DFT results

## trigonal TiSeS (space group #156)
r2SCAN+rVV10 results
geometric thickness of one layer (without vdW radii): 2.92 Å
single-layer strain on separation from the parent crystal: 0.0 %
d$_{interlayer}$ (bulk): 5.93 Å
minimum interlayer atom–atom distance: 3.62 Å

## trigonal ordered Mg$_{0.8}$Cd$_{0.2}$Se (space group #156), point defect V$_{\mathrm{Se}}$, site 1a: 0 0 0.72
r2SCAN+rVV10 with HSE06 band edges results
luminescence band width at 300 K for capture of a hole by the defect with charge +1: 0.39 eV

## CaBiO2Cl (space group P21/m), Ca migration by the vacancy mechanism, charge: 2, path: the easiest
HSE06 on a learned potential's paths results
diffusion energy barrier: 1.35 eV

## Ag2Zn3F8 (space group C2/m), Ag on Zn's site, site 4h at 0 0.26 0.5
r2SCAN with HSE06 band edges results
zero-phonon energy for electron capture at a centre of charge 0: 1.89 eV
lattice reorganization energy λ (e⁻ capture, initial q = 0): 0.93 eV
mean phonon energy E$_{ph}$ for capture of an electron by the 0 charge state: 40 meV
lower bound on the Huang–Rhys factor S for electron capture in charge state 0: 23.0
classical electron capture barrier for charge state 0: 0.25 eV
PL peak position for radiative electron capture by the 0 charge state: 0.96 eV

## PtPb3Bi (space group P42/mnm), (210) surface, ending in half a plane of Pb over Bi, half a plane of Pb, Pt, Pb, Pb, Pb and 2 Pb
r2SCAN+rVV10 results
WF: 3.94 eV

## HfOS (space group P213), O on S's site, in the growth that favours it most
r2SCAN with HSE06 band edges results
ΔH$_{f}$ (E$_{F}$ = E$_{VBM}$ + E$_{g}$/2): 1.52 eV

## cubic TiAl$_{3}$N$_{4}$(1 1 0) (space group #221), outermost layer a half layer of Al$_{2}$N$_{2}$, subsurface AlTiN$_{2}$
r2SCAN meta-GGA results
shift of the outer Al atoms toward the vacuum, relative to the slab midplane: -0.25 Å
shift of the outer N atoms toward the vacuum, relative to the slab midplane: -0.05 Å

## rhombohedral Y$_{6}$SeO$_{12}$ (space group #148), point defect Zr$_{\mathrm{Y}}$, atomic chemical potentials pinned by the products of host decomposition
r2SCAN with HSE06 band edges results
remark: further charges may be stable
ΔH$_{f}$ (E$_{F}$ = E$_{VBM}$ + E$_{g}$/2): 0.51 eV

## Pd2Si2Tb (space group I4/mmm, no. 139), (101) surface, terminated by half a layer of Tb, with Pd beneath
r2SCAN meta-GGA results
isotropic surface stress f (tensile positive): 0.8 N/m

## perovskite TiGdO$_{3}$(0 1 0), outermost layer O, subsurface Ti and, on the other side, outermost layer GdO, subsurface O
r2SCAN meta-GGA results
mean specific surface energy: 1.55 J/m²
azimuthally averaged mean surface stress (tensile > 0): 1.4 N/m

## orthorhombic TaY$_{2}$LaO$_{7}$(0 1 1) (space group #63), outermost layer O, subsurface 2 O
r2SCAN meta-GGA results
shift of the outer O atoms toward the vacuum, relative to the slab midplane: -0.06 Å

## tetragonal zirconium silicate (ZrSiO$_{4}$) (space group #141), point defect Cl$_{\mathrm{O}}$, at the defect's most favorable μ limit
r2SCAN with HSE06 band edges results
ΔH$_{f}$ (E$_{F}$ = E$_{VBM}$ + E$_{g}$/2): 2.11 eV